{"formula": "zinc-blende SiGe", "sg": "F-43m", "case": "Ta on Si's site, an ordered alloy, in its lowest form at each charge", "xc": "HSE06", "remark": "not checked against measurements", "isotropic principal value of the elastic dipole (positive if it expands the crystal) (charge -1, Fermi level at the valence band top) [eV]": 6.0}
{"formula": "diamond cubic Si", "sg": "Fd-3m", "case": "Tl on Si's site, in its lowest form at each charge", "xc": "HSE06", "isotropic principal value of the elastic dipole (positive if it expands the crystal) (charge -1, Fermi level at the valence band top) [eV]": 7.4}
{"formula": "CsCl-type RuAl", "case": "Cd atom occupying a Ru lattice site", "xc": "PBEsol", "remark": "not checked against measurements", "isotropic principal value of the elastic dipole (positive if it expands the crystal) [eV]": 8.3}
{"formula": "beta-NiAl", "case": "Ge atom occupying a Ni lattice site", "xc": "r²SCAN", "remark": "not checked against measurements", "isotropic principal value of the elastic dipole (positive if it expands the crystal) [eV]": 8.3}
{"formula": "Cu", "sg": "Fm-3m", "case": "Ru on Cu's site", "xc": "r²SCAN", "remark": "the same calculation in PBEsol missed its lab check", "isotropic principal value of the elastic dipole (positive if it expands the crystal) [eV]": 3.1}
{"formula": "cubic TaC", "case": "Sn atom occupying a Ta lattice site", "xc": "RPBE", "remark": "not checked against measurements", "isotropic principal value of the elastic dipole (positive if it expands the crystal) [eV]": 9.1}
{"formula": "zinc blende InP", "case": "Mg at an interstitial site, in the lowest form on its migration path", "xc": "r²SCAN", "remark": "this method missed its lab check", "isotropic principal value of the elastic dipole (positive if it expands the crystal) (charge +2, Fermi level at the valence band top) [eV]": 8.3}
{"formula": "rock salt MgO", "case": "Na atom occupying a Mg lattice site, in its lowest form at each charge", "xc": "HSE06", "remark": "not checked against measurements", "isotropic principal value of the elastic dipole (positive if it expands the crystal) (charge -1, Fermi level at the valence band top) [eV]": 5.8}